Calculated properties

transition-state theory on r2SCAN+rVV10 (no better than guessing on published processes) run on bare Co(0001) versus amorphous SiO2 with 4.1 OH per nm², initial uptake of HfCl4 after the inhibitor (dimethylamino)trimethylsilane (100 Pa; a full layer wherever it stays), precursor at 10 Pa (remark: this method missed its lab check on sticking probabilities; first steps on ideal surfaces, not a film's selectivity; one patch of a glass that a learned potential made; the slab has a lower form; this approach missed its lab check on selectivity; uptake on Co(0001) is rough; uptake on SiO2 may be too high) finished: log10 of the uptake rate ratio of Co(0001) to SiO2 at 150 °C = 13.6, log10 of the uptake rate ratio of Co(0001) to SiO2 at 250 °C = 11.7